First-principles data

At the PET-MAD-S 1.6 (machine-learned potential) level, thallium copper zirconium sulfide (Tl₂Cu₂ZrS₄) (No. 12) shows an atomic volume of 21.3 Å³ per atom.
According to PET-OMat-S (machine-learned potential), intermetallic AuAg₈ (No. 139) has an atomic volume of 17.9 Å³ per atom.
According to r²SCAN, intermetallic Rh₂Pt₅ (No. 12) has an atomic volume of 14.9 Å³ per atom.
According to GGA-PBEsol, intermetallic CeRuSn (No. 12) has an atomic volume of 22.1 Å³ per atom.
At the EAM (force field) level, intermetallic TiTa₂W₈ (No. 12) shows an atomic volume of 16.3 Å³ per atom.
According to r2SCAN+SOC, lanthanum rhodium palladium phosphide (LaRhPdP₂) (No. 129) has an atomic volume of 17.5 Å³ per atom.
At the PET-OMat-S (machine-learned potential) level, calcium silver gallium selenide (Ca₂AgGaSe₄) (No. 121) shows an atomic volume of 30.7 Å³ per atom.
At the HISS level, BeCd₃SeTe₃ (No. 8) shows an atomic volume of 29.8 Å³ per atom.
At the GGA-PBEsol level, vanadium nickel phosphide (V₆NiP) (No. 143) shows an atomic volume of 12.1 Å³ per atom.
According to PET-OMat-S (machine-learned potential), intermetallic FeCo₈Ni₃ (No. 162) has an atomic volume of 10.9 Å³ per atom.
According to MEAM (force field), intermetallic CrCo₅ (No. 8) has an atomic volume of 11.1 Å³ per atom.
According to r2SCAN+SOC, intermetallic InAl₈ (No. 139) has an atomic volume of 17.0 Å³ per atom.
According to optPBE-vdW, lead tin oxide (Pb₃SnO) (No. 221) has an atomic volume of 26.7 Å³ per atom.
According to HSE, intermetallic Co₃AgCu₂ (No. 6) has an atomic volume of 13.3 Å³ per atom.
At the GGA-PBEsol level, magnesium indium nitride (Mg₄In₂N) (No. 141) shows an atomic volume of 18.1 Å³ per atom.
According to r²SCAN, Ge₂Si (No. 36) has an atomic volume of 21.8 Å³ per atom.
According to HSE, Sr3Pb2Nb4O15 (P3m1) has an atomic volume of 13.4 Å³ per atom.
At the PET-OMat-S (machine-learned potential) level, ordered Y₂NiSi₁.₅Ge₀.₅ (No. 8) shows an atomic volume of 19.3 Å³ per atom.
At the GGA-PBEsol level, vanadium tungsten carbide (V₃WC₄) (No. 42) shows an atomic volume of 9.4 Å³ per atom.
According to LDA, AlGeSe (C2/m) has an atomic volume of 23.4 Å³ per atom.
According to r²SCAN, barium zinc silicide (BaZn₂Si₂) (No. 139) has an atomic volume of 20.4 Å³ per atom.
At the MACE-MPA-0+D3(BJ) (machine-learned potential) level, HfPt3S8 (C2/m) shows an atomic volume of 19.3 Å³ per atom.
According to r²SCAN, intermetallic Ba₆Sn₃Al₂In (No. 8) has an atomic volume of 44.9 Å³ per atom.
At the r²SCAN level, Ta2Al (I41/amd) shows an atomic volume of 17.1 Å³ per atom.